DFT results

monoclinic Y-Sc-Au compound Y2ScAu6 [C2/m, #12] by r²SCAN → ω_p 3.50 eV, r.m.s. Fermi speed 4.26 ×10⁵ m/s, bulk resistivity × electron mean free path 19.2 ×10⁻¹⁶ Ω m², minimum unscreened plasma frequency 3.25 eV, plasma frequency along the direction where it is highest 3.88 eV, resistivity scaling figure of merit ρλ for the best axis 17.6 ×10⁻¹⁶ Ω m²
hcp elemental cadmium by r²SCAN → single-crystal elastic constant C11 127 GPa, single-crystal elastic constant C12 47.5 GPa, single-crystal elastic constant C13 32.4 GPa, single-crystal elastic constant C33 38.3 GPa, single-crystal elastic constant C44 15.9 GPa; vs experiment: C11 = 121 GPa (hexagonal, single crystal, 293 K, ultrasonic), C12 = 39.5 GPa (hexagonal, single crystal, 300 K), C13 = 40.6 GPa (hcp, single crystal), C33 = 51.3 GPa (hexagonal, single crystal, 293 K, ultrasonic), C44 = 19.85 GPa (hcp, single crystal, 300 K, adiabatic)
orthorhombic Y-Pd-Ga compound YPd5Ga2 [Immm, #71] by r²SCAN → average Y Bader charge 1.83 e, average Pd Bader charge -0.54 e, average Ga Bader charge 0.43 e
orthorhombic rubidium lead fluoride (RbPb2F7) [Cmmm, #65] by HSE06 → computed E_g (with SOC) 0.00 eV
monoclinic cesium magnesium titanium iodide (CsMgTiI6) [C2, #5] by r²SCAN+U+rVV10 → magnetization 0.029 T
tetragonal As2GdO2YZn2 [P4mm, #99] by r²SCAN → electron effective mass m* 0.41 m_e
monoclinic Cl2F4MoTl2 [C2/m, #12] by r²SCAN+U → average Bader volume per Tl atom 29.4 Å³, average Bader volume per Mo atom 11.0 Å³, average Bader volume per Cl atom 28.3 Å³, average Bader volume per F atom 15.7 Å³
hexagonal palladium silver fluoride (PdAg2F) [P-6m2, #187] by r²SCAN → imaginary part of the interband dielectric function at 3 eV 6.3, imaginary part of the interband dielectric function at 5 eV 5.4
Cs2(O2)F6 [P1] by r²SCAN → computed band-gap energy 1.8 eV
triclinic cesium yttrium copper bromide (CsYCuBr6) [P1, #1] by r²SCAN+rVV10 → electron effective mass m* 6.50 m_e
hexagonal hafnium cobalt phosphide (Hf2Co12P7) [P-6, #174] by r²SCAN+SOC → magnetic anisotropy constant K 0.74 MJ/m³, magneto-crystalline anisotropy energy E_MCA 0.36 meV per magnetic atom, magnetic anisotropy field H_K 5.2 T, magnetic hardness parameter κ 2.71, upper limit of the energy product 25 kJ/m³, magnetization due to electron spin 0.35 T
orthorhombic thallium scandium tin sulfide (TlScSnS3) [Cmcm, #63] by HSE06 → computed band-gap energy 0.8 eV
triclinic C2CsMnO6 [P-1, #2] by r²SCAN+U → electron effective mass m* 14.00 m_e
orthorhombic Mg-Ru-Pd compound Mg8RuPd2 [Immm, #71] by r²SCAN → energy width ΔE of the hyperbolic window 0.00 eV, interband ε_2 averaged over 800–2500 nm 30
orthorhombic PbO (plumbous oxide) [Cmce, #64] by r²SCAN+rVV10 → electron effective mass m* (in-plane) 0.27 m_e, electron effective mass for density of states calculations 0.83 m_e, effective DOS N_c (T = 300 K) 1.9e+19 cm⁻³, energy separation to the next conduction band 0.89 eV, effective hole mass 1.8 m_e, effective hole mass in the layer plane 2.3 m_e
monoclinic Ca-Ni-Au compound Ca8NiAu2 [C2/m, #12] by r²SCAN → average Bader volume per Ca atom 21.7 Å³, average Bader volume per Ni atom 66.7 Å³, average Bader volume per Au atom 64.3 Å³